Simulation summary

DFT-r2SCAN run on Fe2Pt8Zn [C2/m] finished: Fe–Pt nearest-neighbor distance = 2.63 Å, Pt–Zn nearest-neighbor distance = 2.68 Å
DFT-r2SCAN run on Ag5Au2Zn4 [C2/m] finished: product of resistivity and electron mean free path along the least favourable axis = 12.8 ×10⁻¹⁶ Ω m²
DFT-r2SCAN run on Y2Au4Ga3Ge [No. 115] finished: theoretical band gap = 0.00 eV
DFT-r2SCAN run on La3Si4 [No. 71] finished: volume = 24.0 Å^3/atom
DFT-r2SCAN run on MgV2O6 [C2/c] finished: VB1–VB2 splitting = 0.04 eV
r²SCAN shifted to the HSE06 gap run on LaCoN3 [No. 2] finished: long-wavelength refractive index = 2.99, high-frequency dielectric constant = 8.93, RI at 589 nm = 3.71, birefringence Δn at long wavelengths = 1.389, Δn(589 nm) = 1.971, direct optical absorption onset E_onset at 1 μm⁻¹ = 1.89 eV
DFT-r2SCAN run on Sc4ZrIr5 [P4/mmm] finished: plasma frequency ω_p = 4.96 eV, square root of the mean-square Fermi velocity = 6.69 ×10⁵ m/s, ρλ = 14.8 ×10⁻¹⁶ Ω m², minimum plasma energy ħω_p = 3.54 eV, largest principal value of ω_p = 6.99 eV, product of resistivity and electron mean free path along the most favourable axis = 7.91 ×10⁻¹⁶ Ω m²
DFT-r2SCAN run on LaGeF7 [No. 14] finished: 5d orbital population per La atom (occupied states) = 0.8, centre of gravity of the occupied La 5d states with respect to the top of the valence band = -2.08 eV, 4f orbital population per La atom (occupied states) = 0.2, centre of gravity of the occupied La 4f states with respect to the top of the valence band = -1.23 eV, 4s orbital population per Ge atom (occupied states) = 0.5, centre of gravity of the occupied Ge 4s states with respect to the top of the valence band = -6.51 eV
DFT-r2SCAN run on Rb2EuF4 [I4/mmm] finished: Eu–F nearest-neighbor distance = 2.35 Å, Rb–F nearest-neighbor distance = 2.66 Å
DFT-r2SCAN run on CaPd3Zn2 [No. 191] finished: reflectance trough wavelength = 650 nm, dip reflectance = 58 %
r²SCAN+U run on Pb8MnFe2F24 [P21/c] finished: magnitude of the Mn spin magnetic moment with spin-orbit coupling = 4.18 μ_B, magnitude of the Fe spin magnetic moment with spin-orbit coupling = 4.06 μ_B, total spin moment M_spin with spin–orbit coupling (SOC) = 5.00 μB per formula unit
r²SCAN+rVV10 run on MgSe2 [P63/mmc] finished: volume = 24.5 Å^3/atom
r²SCAN+rVV10 run on C7H12ClCuN5O6 [No. 2] finished: conduction-band effective mass = 41.00 m_e
r²SCAN+rVV10 run on C12H8CuMo3N4O11 [No. 2] finished: copper electric field gradient (V_zz) = -14.3 ×10²¹ V/m², (V_xx − V_yy)/V_zz at the Cu site = 0.36, size of the Cu NMR quadrupolar coupling C_Q = 75.9 MHz, highest pure quadrupole resonance frequency of copper = 38.8 MHz
r²SCAN+U run on BaSrFe4O8 [No. 36] finished: hole effective mass along the a axis = 4.0 m_e, m*_h,∥c = 16 m_e
DFT-r2SCAN run on CmIr2 [No. 227] finished: unscreened intraband plasma energy = 2.83 eV, lowest volume plasmon energy E_p = 14.93 eV, localised surface plasmon Q factor (−ε_1/ε_2) for 633 nm light = 0.26, fraction of incident sunlight absorbed by an opaque specimen = 34 %, light transmittance τ_v of a 10 nm layer = 14 %, average interband ε₂ between 800 and 2500 nm = 62